At the hybrid DFT (HSE06) level, Be substituting for Au (next to 10 Au and 2 Sn) in Au5Sn [R32] (1 in 20) shows a D(E) averaged from about 0.4 eV below to about 0.4 eV above EF of 0.229 states/eV per atom. According to DFT (PBEsol), substitutional zirconium on the hafnium site in HfTaC2 [R-3m, rhombohedral] (site fraction 1/7) has an energy of substitution of 0.15 eV. According to OFR2, CaPtGe [P21/c, monoclinic] has a D(E) averaged from about 0.4 eV below to about 0.4 eV above EF of 0.275 states/eV per atom. According to PET-OMat-S (machine-learned potential), ScMnRuSi2 [I-4m2, tetragonal] has a bulk modulus B of 146 GPa. According to DFT (LDA), the (010) surface plane of KTlO [C2/m, monoclinic] (7.2 Å thick film) has a calculated band gap of 1.38 eV. According to hybrid DFT (HSE06), the (001) surface plane of CsHg2GaSe4 [I222, orthorhombic] (13.7 Å thick film) has a surface energy σ of 0.09 J/m². According to DFT (r2SCAN), substitutional silicon on the indium site (site 3 of 5) in In5Ga2P3Sb4 [Cm, monoclinic] (site fraction 1/15) (remark: doubtful) has an energy of substitution of 0.96 eV. At the r2SCAN+SOC level, the (11-20) surface plane of Mo2CSi [P-6m2, hexagonal] (7.4 Å thick film) shows a surface energy σ of 2.49 J/m². At the DFT (r2SCAN) level, substitutional molybdenum on the niobium site in NbV2 [Fd-3m, cubic] (site fraction 1/8) shows a D(E) averaged from about 0.4 eV below to about 0.4 eV above EF of 1.216 states/eV per atom. At the AM05 level, Pt7Cu5 [P4mm, tetragonal] shows a D(E) averaged from about 0.4 eV below to about 0.4 eV above EF of 0.984 states/eV per atom. According to DFT (r2SCAN), the (100) surface plane of TaRhNiZn [I-4m2, tetragonal] (5.8 Å thick film) has a nearest-neighbor distance averaged over all atoms of 2.565 Å, a distance between the top and bottom atomic planes of the slab of 4.189 Å and a shortest interatomic distance d_min of 2.476 Å. At the hybrid DFT (HSE06) level, substitutional vanadium on the niobium site in NbMo2CrN4 [P3m1, trigonal] (site fraction 1/4) shows a D(E) averaged from about 0.4 eV below to about 0.4 eV above EF of 0.380 states/eV per atom. According to DFT (r2SCAN), Na3LiB4C4 [P-6m2, hexagonal] has an average volume per atom of 9.1 A^3/atom. According to HISS+SOC, the (110) surface plane of RbSb2Se4 [P-1, triclinic] (10.6 Å thick film) has a calculated band gap of 2.30 eV. According to hybrid DFT (HSE06), the (001) surface plane of nickel tungstate [P21/c, monoclinic] (10.0 Å thick film) has an electron affinity (EA) of 4.75 eV. At the MS0 level, substitutional germanium on the gallium site in Ca2IrGaO6 [C2/m, monoclinic] (site fraction 1/4) (remark: doubtful: it includes the strain energy of another functional's geometry) shows an energy of substitution of 0.12 eV. According to hybrid DFT (HSE06), substitutional bromine on the selenium site in MgCd5SeTe5 [Pm, monoclinic] (site fraction 1/4) has a calculated largest Eg near the Fermi energy of 1.438 eV and a calculated electronic gap between occupied and empty levels of 0.000 eV. According to DFT (PBEsol), a neutral silicon monovacancy (3-fold site) in Sr3Si5 [P31m, trigonal] (Si-rich environment, 48 atoms per supercell) (remark: doubtful) has a formation energy E_f of 2.12 eV. At the hybrid DFT (HSE06) level, the (110) surface plane of Ag2Cu3F8 [C2/m, monoclinic] (5.1 Å thick film) shows a calculated band gap of 3.50 eV. According to TASK, a neutral arsenic self-interstitial in In3GaAs3Sb [P1, triclinic] (calculated in a cell of 32 atoms) has a cell spin magnetic moment of 1 μB and a largest atomic spin magnetic moment of 0.210 μB. At the EAM (force field) level, Ti4Ag7Au [I4mm, tetragonal] shows a Hill shear modulus of 30.70 GPa, a Hill-averaged Young's modulus of 83.58 GPa, a highest Γ-point phonon frequency of the simulation cell of 270.9 cm-1, a Poisson's ratio (Voigt–Reuss–Hill average) of 0.361, a polycrystalline longitudinal sound velocity of 3.942 km/s and a transverse elastic wave velocity in the polycrystal of 1.838 km/s. According to DFT (PBEsol), the (101) surface plane of SmCo2Ge2 [I4/mmm, tetragonal] (11.0 Å thick film) has a surface energy σ of 1.80 J/m². According to DFT (r2SCAN), the (110) surface plane of CaSc4Zn5 [P4/mmm, tetragonal] (9.5 Å thick film) has an electron work function of 3.68 eV. At the TASK level, substitutional tellurium on the iodine site (site 3 of 3) in Ba4PI5 [P-1, triclinic] (site fraction 1/15) (remark: doubtful: differences from other cells or methods may come from unequal k-meshes, smearings or other settings) shows a largest atomic spin magnetic moment of 0.362 μB. At the hybrid DFT (HSE06) level, a neutral cesium monovacancy in Cs2MgCdBi2 [P-4m2, tetragonal] (calculated in a cell of 24 atoms) shows a calculated largest Eg near the Fermi energy of 0.426 eV and a calculated electronic gap between occupied and empty levels of 0.000 eV. According to r2SCAN+rVV10, substitutional lead on the tin site in CdGa2SnAs4 [I-42m, tetragonal] (site fraction 1/5) (remark: doubtful: it includes the strain energy of another functional's geometry) has an energy of substitution of 0.67 eV. According to DFT (PBEsol), the (11-20) surface of YAgSe2 [P-3m1] (4.0 Å film) has an E_vac − E_VBM of 5.36 eV. At the BEEF-vdW level, substitutional gallium on the germanium site (6-fold site) in CuMn2Ge2 [P2/c, monoclinic] (site fraction 1/12) (remark: doubtful: it includes the strain energy of another functional's geometry) shows an energy of substitution of -0.08 eV. According to DFT (LDA), the (11-20) surface of ZnWN2 [P63/mmc] (4.3 Å film) (remark: doubtful: it includes the strain energy of another functional's geometry) has a surface energy σ of 3.17 J/m². According to r2SCAN+SOC, a neutral Mg-on-Sb antisite in Mg2Pt5Sb [Pbam] (32-atom cell, from the pure elements) (remark: doubtful: it includes the strain energy of another functional's geometry) has a formation energy E_f of -1.34 eV. According to r2SCAN+D3(BJ), the (101) surface plane of Y2Sc4Sn3O2 [I4/mmm, tetragonal] (8.5 Å thick film) (remark: doubtful: the gap is so narrow that the bands may be crossed or inverted) has a calculated smallest valence-to-conduction band gap at the same k-point of 0.090 eV. According to DFT (r2SCAN), substitutional niobium on the titanium site (site 3 of 7) in Ti7Cu3Al4 [P4mm, tetragonal] (14.3% Nb-doped) has a lattice parameter a of 2.799 Å, a c lattice constant of 27.26 Å, a mean dopant-site bond length (CN = 12) of 2.775 Å and a change in average atomic volume of 0.625 %.